r2SCAN meta-GGA run on InGaZnO4 (indium gallium zinc oxide) [P2/m], pair made of a Ga monovacancy and a Zn antisite on the Ga site, modeled as an ordered alloy finished: metastable transition level above valence band (-2/-3) = 0.91 eV
DD-RSH-CAM run on Nb2Ir2GaSb (niobium iridium gallium antimonide) [I-42d], Ga monovacancy finished: transition level above valence band (+2/+1) = 0.20 eV, transition level below conduction band (+2/+1) = 0.49 eV
r2SCAN meta-GGA run on Sc-Mg-Ni compound ScMgNi [Cmcm], (001) face, outermost layer half a plane of ScMgNi, subsurface ScMgNi finished: outer atoms move out from slab middle (Mg) = -0.15 Å, outer atoms move out from slab middle (Ni) = 0.03 Å, outer atoms move out from slab middle (Sc) = -0.01 Å
PBE0 run on monoclinic ZrO2 [P21/c], Ta on Zr's site next to a vacancy of O finished: metastable transition level above valence band (-1/-2) = 5.57 eV, metastable transition level above valence band (-2/-3) = 5.57 eV
r2SCAN with HSE06 band edges run on LiInMo3O8 (lithium indium molybdenum oxide) [P3m1], substitutional Nb impurity at the Mo site finished: unpaired electrons (charge +1) = 0.00, unpaired electrons (charge 0) = 1, unpaired electrons (charge -1) = 0.00
r2SCAN with HSE06 band edges run on baddeleyite-type TiO2 [P21/c], substitutional C impurity at the O site, lattice site 4e (0.05, 0.74, 0.54), growth environment where the defect forms most readily finished: formation energy with Fermi level at valence band top (charge +4) = -4.83 eV, formation energy with Fermi level at valence band top (charge +3) = -2.46 eV, formation energy with Fermi level at valence band top (charge +1) = 2.50 eV, formation energy with Fermi level at valence band top (charge 0) = 4.87 eV, formation energy with Fermi level at valence band top (charge -1) = 7.57 eV, formation energy with Fermi level at valence band top (charge -2) = 9.72 eV
r2SCAN with HSE06 band edges run on Bi2 O6 Te1 [P21/c], substitutional Sb impurity at the Te site finished: emission width at 300 K (electron capture at charge 0) = 0.66 eV
r2SCAN+rVV10 run on Ag1 As1 F6 Se3 [C2/m] finished: exfoliation energy = 25.2 meV/Å², exfoliation energy = 55 meV/atom, layer ionisation energy = 7.28 eV, layer electron affinity = 5.45 eV